Computed values

r²SCAN predicts that the (1 1 0) CoIr2Ru surface (P4/mmm, tetragonal) (t_film = 7.5 Å) (remark: doubtful) has a net moment of 0.46 μB/atom. r²SCAN predicts that a neutral copper vacancy (V_Cu) (site 1 of 2) in Cu3K2Se4O12 (P-1, triclinic) (simulation box of 42 atoms) has a net spin moment of the cell of 3 μB and a largest spin moment on one atom of 0.723 μB. r²SCAN gives a (110) surface slab of Cu3Ag (~8 Å thick ({100} of the parent cubic lattice), outermost Ag replaced by In) a work function of 4.49 eV. r²SCAN gives Al6RhIr5 (Cmmm, orthorhombic) a density of states within about 0.4 eV of the Fermi level of 0.291 states/eV per atom. r²SCAN predicts that sulfur substituting for carbon (S_C) (site 2 of 5) in SiC (P3m1, trigonal) (1 out of 20) (remark: doubtful: the cell, or its vacuum, may be too small for this result) has a mean distance from the doped site to its 4 nearest neighbours of 2.271 Å. HSE03 predicts that niobium substituting for tantalum (Nb_Ta) in AlRu4TaTi2 (R3m, rhombohedral) (1 out of 4) has a density of states within about 0.4 eV of the Fermi level of 0.074 states/eV per atom. r²SCAN+rVV10 predicts that a sheet of ScInS3 (P21/m) (1 layer) has a cleavage energy of 0.28 J/m2. HSE06 gives Ca3Cu4Si2 (C2/m) (remark: doubtful: it includes the strain energy of another functional's geometry) an energy of formation of -0.25 eV/atom. r²SCAN gives a neutral calcium self-interstitial (Ca_i) in Ga4NiCa (Pmma, orthorhombic) (24-atom simulation cell, with respect to the elemental phases) (remark: doubtful: it includes the strain energy of another functional's geometry) a defect formation energy of 3.87 eV. r²SCAN+D3(BJ)-ATM predicts that the (11-20) ordered Cd0.25Hg0.75Te surface (R3m, rhombohedral) (t_film = 11.5 Å) (remark: doubtful: it includes the strain energy of another functional's geometry) has a surface energy of 0.26 J/m2. r²SCAN+SOC predicts that a neutral indium self-interstitial (In_i) in InHf4Te8 (R-3m, rhombohedral) (26-atom simulation cell, with respect to the elemental phases) (remark: doubtful: it includes the strain energy of another functional's geometry) has a defect formation energy of 0.59 eV. GFN1-xTB (tight binding) predicts that ordered Ge0.5Si3.5C (Cm, monoclinic) has a volume of 17.9 Å³/atom. r²SCAN predicts that Ba2ZnH6 (Fmmm) has a density of 4.650 g/cm³, a mean distance to the nearest neighbour of 2.159 Å and a mean distance from Zn to its 2 nearest neighbours of 1.660 Å. MACE-MPA-0 (machine-learned potential) predicts that the (0001) surface of Ta2Nb5 (R-3m) (19.9 Å film) has a surface energy of 2.78 J/m2. r²SCAN predicts that Sc substituting for Mg in wolframite-type MgMoO4 (P2/c) (1 in 4) has a lattice constant a of 4.720 Å, a lattice constant b of 5.678 Å, a lattice constant c of 4.942 Å, a mean distance from the doped site to its 6 nearest neighbours of 2.113 Å and a change in volume per atom of 1.628 %. PBEsol predicts that In3CuAg4 (P3m1, trigonal) has a lowest optical phonon at the zone centre (negative if imaginary) of 29.13 cm⁻¹. rev-vdW-DF2 gives the (10-10) ScS surface (P6_3/mmc, hexagonal) (t_film = 12.3 Å) a work function of 3.86 eV. r²SCAN gives TiZrGe (P-62m, hexagonal) a density of states within about 0.2 eV of the Fermi level of 0.576 states/eV per atom. PBEsol predicts that a neutral In vacancy (10-fold site) in Au3In4 (C2/m) (28-atom cell, Au-rich) has a defect formation energy of 0.68 eV. r²SCAN gives a neutral aluminum-on-gallium antisite defect (Al_Ga) (next to 3 P and 1 Sb) in Al2Ga4P3Sb3 (Pm, monoclinic) (24-atom simulation cell, with respect to the elemental phases) a defect formation energy of -0.37 eV. HSE06 gives the (1 1 0) TlLiSe2 surface (I-42d, tetragonal) (t_film = 4.2 Å) a mean distance to the nearest neighbour of 2.585 Å, a distance between the film's outermost nuclei of 2.469 Å and a shortest distance between two atoms of 2.559 Å. HSE06 predicts that tellurium substituting for selenium (Te_Se) in PdY2Se (R-3m, rhombohedral) (1 out of 7) (remark: doubtful: it includes the strain energy of another functional's geometry) has a substitution energy of 0.78 eV. r²SCAN predicts that a (001) film of CaSn2Te3 (about 13 Å thick ({110} on the underlying cubic axes), with Se for the outermost Te) has an ionization energy of 5.27 eV. PBEsol predicts that lead substituting for silver (Pb_Ag) (next to 10 Ag and 2 Sn) in SnAg8 (I4/mmm, tetragonal) (1 out of 24) has a density of states within about 0.4 eV of the Fermi level of 0.274 states/eV per atom.